DFT results

We ran vdW-DF-cx on a neutral oxygen vacancy defect (site 1 of 3) in Sn<sub>3</sub>PbO<sub>8</sub> (space group Cmmm) (24-site supercell, all Δμ = 0 relative to the elemental phases) and found that its defect formation enthalpy ΔH<sub>f</sub> is 2.5 eV. When Sc2Cd2InGaC4 (space group I-42m) is calculated with DFT (r2SCAN), the V/N is 16 Å3/atom. When a two-dimensional (2D) nanosheet of ScSbSe<sub>2</sub>Te (space group R3m) (1L nanosheet) is calculated with r2SCAN+rVV10 (remark: doubtful), the VBM depth below vacuum is 6.3 eV. When a substitutional antimony impurity at the lead site in cotunnite (PbCl<sub>2</sub>) (space group Pnma) (Sb doping level: 25%) is calculated with DFT (r2SCAN) (remark: doubtful), the net spin magnetization integrated over the cell is 0.200 Bohr magnetons and the max. atomic spin moment m<sub>s</sub> is 0.082 Bohr magnetons.